PBEsol on rescaled r2SCAN geometries predicts that the Ti-Ti pair (Ti on Mo's site) in Mo [Im-3m] (108-site supercell, 4.47 Å apart, on lattice sites 4.46 Å apart, sharing 2 host neighbours) (remark: the same calculation in r2SCAN missed its lab check on indium's pairs in Cu and Ag) has a binding energy (positive if they attract) of -0.045 eV.
ωB97X-D3(BJ) gives gaseous In(NMe2)⁻ (doublet, anion of: (dimethylamido)indium) (remark: more diffuse functions might bind the anion more) a In-N distance of 2.142 Å.